DFT results

Calculations on the (010) surface of Rb2CaSn2Se4 (C2/m) (8.3 Å film) with HSE12 yield a valence band maximum below the vacuum level of 4.64 eV.
With HSE06, we obtain for the (100) surface plane of Sr2RaF6 (I4/mmm) (thickness t = 6.3 Å) a valence band maximum below the vacuum level of 7.54 eV.
Calculations on the (11-20) surface plane of HgGeSe (P3m1) (thickness t = 7.9 Å) with r²SCAN yield a valence band maximum below the vacuum level of 4.84 eV.
With LDA, we obtain for an isolated sheet of RhSbSe4 (C2/m) (4 layers thick) a valence band maximum below the vacuum level of 5.60 eV.
Calculations on the (001) surface plane of SnSrS2 (P21/m) (thickness t = 11.8 Å) with r²SCAN yield a valence band maximum below the vacuum level of 2.78 eV.
With HSE06, we obtain for a neutral tin vacancy in a sheet of SnLiBr3 (cell size N_atoms = 20) (remark: doubtful) a valence band maximum below the vacuum level of 6.87 eV.
With EV93, we obtain for the (001) surface of clinopyroxene CaZnGe2O6 (C2/c) (10.5 Å film) a valence band maximum below the vacuum level of 5.71 eV.
Calculations on the (100) surface of Li5CuO4 (P-1) (6.6 Å film) with r2SCAN+D3(BJ) yield a valence band maximum below the vacuum level of 4.43 eV.
With HSE06, we obtain for an isolated sheet of palladium tetrafluoride a valence band maximum below the vacuum level of 10.71 eV.
Calculations on the (010) surface plane of SiGe2N4 (P21/m) (thickness t = 7.6 Å) with SCAN yield a valence band maximum below the vacuum level of 6.11 eV.
Calculations on the (010) surface plane of Zn2CaRb2S4 (C2/m) (thickness t = 7.9 Å) with mBEEF yield a valence band maximum below the vacuum level of 4.64 eV.
Calculations on an isolated sheet of SnVS4 (P2/c) (1-layer slab) with rVV10 yield a valence band maximum below the vacuum level of 6.04 eV.